Computed values

We ran harmonic transition-state theory on r2SCAN+rVV10//rev-vdW-DF2 on the loss of one H atom from adsorbed CH$_3$OH to the Rh(211) surface, leaving CH$_3$O* and H* (remark: the same calculation in rev-vdW-DF2 missed its lab check on barriers; the slab's lower magnetic state isn't used) and found that its log10(k$_f$/s⁻¹) at 200 °C is 9.0, its log10(k$_f$/s⁻¹) at 300 °C is 9.6, its log10(k$_f$/s⁻¹) at 400 °C is 10.1, its log10 of the reverse rate constant in s⁻¹ at 300 °C, per site at unit coverages is 3.9 and its log10 of the fraction of gas-phase collisions with the surface that lead to reaction at 300 °C is 0.0. When the elementary step *AlI → *Al + *I on Mo(321) is calculated with harmonic transition-state theory on optB88-vdW//rev-vdW-DF2 (remark: the same calculation in rev-vdW-DF2 missed its lab check on barriers), the log10(k$_f$/s⁻¹) at 200 °C is 11.6, the log10(k$_f$/s⁻¹) at 300 °C is 11.7, the log10(k$_f$/s⁻¹) at 400 °C is 11.8, the log10 of the reverse rate constant in s⁻¹ at 300 °C, per site at unit coverages is 8.7 and the log10 of the fraction of gas-phase collisions with the surface that lead to reaction at 300 °C is 0.0. We ran harmonic transition-state theory on r2SCAN+rVV10//rev-vdW-DF2 on the reaction Ru(cod)(CO)3* + O* → Ru(cyclo[CCH2CH2CHCHCH2CH2CH])(CO)3* + OH* on Ru(0001) (cod: 1,5-cyclooctadiene) (remark: the same calculation in rev-vdW-DF2 missed its lab check on barriers; a ligand is bound by another atom than usual; only an estimate, as no saddle converged) and found that its log10 of the site-normalized forward rate constant in s⁻¹ at unit coverages, 200 °C is -6.3, its log10 of the site-normalized forward rate constant in s⁻¹ at unit coverages, 300 °C is -2.7, its log10 of the site-normalized forward rate constant in s⁻¹ at unit coverages, 400 °C is -0.1 and its log10 of the reverse rate constant in s⁻¹ at 300 °C, per site at unit coverages is -2.5.